{"compound": "GeHf2C3", "space_group": "P3m1", "method": "r2SCAN", "hole effective mass (harmonic mean over directions) [m0]": 1.411}
{"compound": "Mg2Ge3O8", "space_group": "C2/m", "method": "r²SCAN+D3(BJ)-ATM", "hole effective mass (harmonic mean over directions) [m0]": 2.681}